First-principles data

Ag2Cu7 (space group I4/mmm), (110) surface, 7.7 Å film by SOGGA → DOS within ~0.2 eV of E_F 0.320 states/eV per atom
LaScAs2Te2 (space group Pmn21) by PBEsol → ΔH_f -1.16 eV/atom